DFT results

Sc(CH3C(O)CHC(CH2)O)(acac) adsorbed on Sc/Si-terminated ScSi(010) (axes c < a < b), acac: acetylacetonate; rev-vdW-DF2; shortest bond from adsorbate Sc to surface Si: 2.73 Å; shortest bond from adsorbate Sc to surface Sc: 3.30 Å; shortest bond from adsorbate C to surface Sc: 2.67 Å; shortest bond from adsorbate O to surface Sc: 2.02 Å; longest C-C bond length within the adsorbate: 1.50 Å; longest Sc-O bond length within the adsorbate: 2.19 Å